| Compound | Space group | Case | Method | Remark | Result |
|---|---|---|---|---|---|
| Ni6Cu5Al | Immm | Cd substituting for Cu (site 3 of 3), 1 in 15 | vdW-DF-cx | - | D(E) averaged from about 0.4 eV below to about 0.4 eV above EF 1.049 states/eV per atom |
| Ca6SnSiNF | F-43m | - | r2SCAN+SOC | doubtful: the cell and its end members may not have kept one structure | formation energy referenced to the Fm-3m phases of Ca6Sn2NF and Ca6Si2NF 5.726 meV per atom |
| PdCo2NiGe2 | No. 156 | Pt substituting for Ni, 1 in 6 | HSE | - | D(E) averaged from about 0.4 eV below to about 0.4 eV above EF 0.228 states/eV per atom; spin polarization near the Fermi level -10.63 %; largest local magnetic moment (spin contribution) 1.846 Bohr magnetons |
| AuCu2Sn4 | No. 166 | - | GGA-PBEsol | without LO-TO splitting | ω_max(Γ) 177 cm-1 |
| (100)-oriented SrFeB surface | No. 129 | 9.2 Å film | optB88-vdW | doubtful: it includes the strain energy of another functional's geometry | specific surface energy 1.51 J/m2 |
| Cs2GeSb2 | No. 15 | Pb substituting for Ge, 1 in 6 | PET-OMat-S (machine-learned potential) | - | substitution energy 0.25 eV |
| Hf2Nb2WC5 | No. 160 | Ge substituting for C (next to 6 Hf), 1 in 20 | MACE-MPA-0 (machine-learned potential) | - | substitution energy 3.75 eV |
| ZrTi3Te12 | No. 8 | - | HSEsol | doubtful: it includes the strain energy of another functional's geometry | formation energy referenced to the P21/m phases of ZrTe3 and TiTe3 6.947 meV per atom |